Formula	Symmetry	Functional	Result
ZrBr4	#15	r2SCAN+rVV10 shifted to the HSE06 gap	static refractive index n(0) 2.07; electronic contribution to the dielectric constant 4.28; n at 589 nm 2.16; birefringence Δn at long wavelengths 0.103; birefringence Δn at 589 nm 0.127; Abbe number 15
Eu2TlS3	#164	r2SCAN+rVV10	cell volume per atom 26 Å³/atom
In6Ni4Y	#121	r²SCAN	interband contribution to ε2 at 3 eV 17; interband contribution to ε2 at 5 eV 7.5
C9H19O4PSi	#4	r2SCAN+rVV10	convex hull distance ΔE_hull 270 meV atom⁻¹; E_coh per atom 4.30 eV/atom; D_calc 1.32 g/cm³